DFT results

According to r2SCAN, the Ta-Fe-Al compound Ta6FeAl in Pm-3 has a mean atoms-in-molecules (AIM) charge on Ta of 0.12 e, a mean atoms-in-molecules (AIM) charge on Fe of -0.82 e and a mean atoms-in-molecules (AIM) charge on Al of 0.07 e.